## bixbyite In2O3 (Ia-3), Ga on In's site next to interstitial O, charge +2, C1 symmetry
PBEsol at r2SCAN's lattice results
mean distance from O to 2 O neighbours (for the defect's O): 1.446 Å